Simulation summary

compound & case & method & remark & energy per metal atom referenced to the bulk phase of the metal [eV] & binding energy per atom relative to free atoms (positive = bound) [eV] & fragmentation energy into adsorbed clusters of 4 and 2 atoms [eV] & fragmentation energy into adsorbed clusters of 3 and 3 atoms [eV] \\
\hline
Ag_6 on unpassivated Si(100) p(2×2) (buckled-dimer reconstruction) & lowest form found, unreacted with the surface & PBEsol & the same calculation in r2SCAN+rVV10 missed its lab check & 0.17 & 2.92 & 0.64 & 1.16 \\